{"formula": "InNbO2F", "sg": "P4/mmm", "xc": "DFT-r2SCAN", "cell volume per atom [Å³/atom]": 14}
{"formula": "NaLi2Zr3Se4S2", "sg": "Fddd", "case": "(131) surface", "xc": "DFT-r2SCAN", "work function Φ [eV]": 3.4}
{"formula": "LiAgSe", "sg": "P4/nmm", "xc": "r2SCAN+D4", "ρ_calc [g/cm3]": 5.56, "energy above the lowest-energy combination of other phases [meV atom⁻¹]": 29}
{"formula": "SbBrF2", "sg": "P21/c", "xc": "r2SCAN+D4", "cell volume per atom [Å³/atom]": 22}
{"formula": "marcasite-type FeSe2", "sg": "Pnnm", "xc": "DFT-r2SCAN", "theoretical band gap [eV]": 0.8, "lab value": "band gap = 0.9 eV"}
{"formula": "Pb2CdS3", "sg": "P-3m1", "case": "carriers: both", "xc": "HSE06 with spin-orbit coupling where it matters, averaged at 300 K, over all directions", "HSE06 mean hole effective mass m_h* [m_0]": 0.38}
{"formula": "Cs4Zn7Ga3Sb13", "sg": "R3c", "xc": "DFT-r2SCAN", "cell volume per atom [Å³/atom]": 30}
{"formula": "copper tantalum selenide (Cu3TaSe4)", "sg": "P-43m", "xc": "B3LYP", "net magnetic moment μ [μB per atom]": 0.0}
{"formula": "TiNb2B", "sg": "Cmcm", "xc": "DFT-r2SCAN", "K_0 [GPa]": 183}
{"formula": "GaAl3P2S3", "sg": "P21", "xc": "r2SCANh, of the electrons alone, at long wavelengths", "birefringence δ": 0.097, "RI": 2.367}
{"formula": "PF3", "sg": "P63mc", "xc": "HSE06 with spin-orbit coupling", "Rashba contribution to the spin texture at the valence band edge (HSE06) [%]": 0.00}
{"formula": "Ca3YO4", "sg": "I4/mmm", "xc": "r2SCAN, for the best-conducting or the mean polarisation", "lowest plasmon energy (best-conducting or mean polarization) [eV]": 2.28}
{"formula": "CuBO2", "sg": "I-4m2", "xc": "DFT-r2SCAN", "K_0 [GPa]": 222}
{"formula": "NaRuO3", "sg": "Pnma", "xc": "DFT-HSE06", "theoretical min. direct gap [eV]": 1.42}
{"formula": "Mn3Ta2O8(121) surface", "sg": "I41/a", "xc": "DFT-r2SCAN", "E_vac − E_VBM [eV]": 4.6}
{"formula": "Zr5Ir3B", "sg": "P63/mcm", "xc": "DFT-PBEsol", "K_0 [GPa]": 179}